* amorphous Ga-Zn-O with Ga:Zn = 1:1, Ga atom (bonded to 4 O at 1.81 to 1.92 Å) (the 3rd highest in coupling of 6 such), quenched structure 3, no defects: r2SCAN with semicore states (remark: such values missed their lab check; a learned potential made the glass) NQCC C_Q for Ga-71 -13.6 MHz
* MgZn$_7$Se$_8$ (F$\bar{4}$3m), P-on-Mg substitution, chemically ordered alloy: HSE06 (remark: a charge may not be stable; the host's gap may be too narrow) (+3/+2) defect level above the top of the valence band 0.51 eV, (+3/+2) defect level below the bottom of the conduction band 1.99 eV, (+2/+1) defect level above the top of the valence band 0.57 eV, (+2/+1) defect level below the bottom of the conduction band 1.92 eV
* SiH2Cl2 adsorbed on AlN(0001), with three F for every four top Al atoms, coverage 1.00 per nm², intact: r2SCAN+rVV10 (remark: not checked against measurements; the slab has an unscreened polarization field; at best metastable, as a reacted form is lower in r2SCAN+rVV10; a bond of the surface opens) adsorption energy, negative when adsorption is favourable -1.59 eV
* α-Al$_2$O$_3$, As-on-Al substitution, spin-polarized, total moment 0 μB at charge state +2 and 1 μB at charge state +1: HSE06 (remark: one charge is never the lowest (negative U); such values missed their lab check) emission FWHM at 0 K for electron capture in charge state +2 0.97 eV, full width at half maximum of the emission band at 0 K for hole capture at charge +1 0.85 eV